1. Ag4La5Sn (P4/mmm): r²SCAN volume per atom 28 A^3/atom